| Compound | Space group | Case | expt. | Method | Remark | Result |
|---|---|---|---|---|---|---|
| Rb2WCl6 | Fm-3m | - | - | SevenNet-l3i5 (machine-learned potential) | - | G$_{Hill}$ 3.70 GPa; polycrystalline Young's modulus (Hill) 9.96 GPa; C11 13.60 GPa; C12 9.44 GPa; C44 5.44 GPa; VRH Poisson's ratio 0.347 |
| WO3 | P4/nmm | - | - | LAK | - | G$_{Hill}$ 91.19 GPa; polycrystalline Young's modulus (Hill) 228.9 GPa; ΔE (vs. Pm$\bar{3}$m phase) -44.61 meV per atom |
| AuGaSSe | I2$_1$2$_1$2$_1$ | - | - | SevenNet-0 (machine-learned potential) | doubtful: it relaxed to a cell whose proportions differ from the given one's by over 8% | G$_{Hill}$ 14.21 GPa; polycrystalline Young's modulus (Hill) 39.10 GPa; VRH Poisson's ratio 0.376; longitudinal wave speed c$_L$ in a polycrystal 3.256 km/s; polycrystalline transverse sound velocity 1.450 km/s; Debye temperature from elastic constants 170.8 K |
| rock-salt HfC | Fm-3m | at 3 GPa | HfC (B1 NaCl, Fm-3m) at ambient pressure: C11 500 GPa (298 K), C12 114 GPa (298 K), C44 180 GPa (298 K); HfC (cubic, Fm-3m) at ambient pressure: Poisson's ratio 0.18; HfC (rock salt, Fm-3m) at ambient pressure: shear modulus 179 GPa, Young's modulus 424 GPa | PET-OMAD-S (machine-learned potential) | - | G$_{Hill}$ 166.4 GPa; polycrystalline Young's modulus (Hill) 406.0 GPa; C11 544.2 GPa; C12 90.76 GPa; C44 135.0 GPa; VRH Poisson's ratio 0.220 |
| 6R-CaGe$_2$ | R$\bar{3}$m | - | - | DFT (r2SCAN) | - | G$_{Hill}$ 39.02 GPa; polycrystalline Young's modulus (Hill) 95.19 GPa; C11 112.9 GPa; C12 33.01 GPa; C13 32.23 GPa; C33 91.34 GPa |
| CdGeN$_2$ | R3m | - | - | PET-MAD-S 1.6 (machine-learned potential) | - | G$_{Hill}$ 51.56 GPa; polycrystalline Young's modulus (Hill) 136.3 GPa; C11 183.8 GPa; C12 77.71 GPa; C13 87.43 GPa; C33 308.4 GPa |
| Al$_6$PAs$_2$Sb$_3$ | Pm | - | - | DFT (PBEsol) | - | G$_{Hill}$ 33.91 GPa; polycrystalline Young's modulus (Hill) 86.25 GPa; hole effective mass (harmonic mean over directions) 0.223 m₀ |
| Sb$_5$Al$_3$P$_4$As$_4$ | P1 | - | - | DFT (PBEsol) | - | G$_{Hill}$ 15.20 GPa; polycrystalline Young's modulus (Hill) 36.94 GPa; VRH Poisson's ratio 0.215; longitudinal wave speed c$_L$ in a polycrystal 2.969 km/s; polycrystalline transverse sound velocity 1.789 km/s; Debye temperature from elastic constants 203.3 K |
| Fe$_2$Pt$_2$PdNi | Cm | - | - | PET-OMat-S (machine-learned potential) | - | G$_{Hill}$ 108.6 GPa; polycrystalline Young's modulus (Hill) 265.5 GPa |
| In$_2$GaN$_3$ | I$\bar{4}$m2 | - | - | GFN1-xTB (tight binding) | - | G$_{Hill}$ 36.03 GPa; polycrystalline Young's modulus (Hill) 94.56 GPa; C11 137.5 GPa; C12 46.74 GPa; C13 67.17 GPa; C33 118.0 GPa |
| AgCu3Co2Sb2 | R3m | - | - | MACE-MPA-0 (machine-learned potential) | - | G$_{Hill}$ 21.26 GPa; polycrystalline Young's modulus (Hill) 58.52 GPa; C11 134.0 GPa; C12 85.15 GPa; C13 59.28 GPa; C33 80.26 GPa |
| Pb$_6$S$_5$Se | C2/m | - | - | PET-OMat-S (machine-learned potential) | - | G$_{Hill}$ 25.40 GPa; polycrystalline Young's modulus (Hill) 64.99 GPa; VRH Poisson's ratio 0.279; longitudinal wave speed c$_L$ in a polycrystal 3.339 km/s; polycrystalline transverse sound velocity 1.847 km/s; Debye temperature from elastic constants 202.9 K |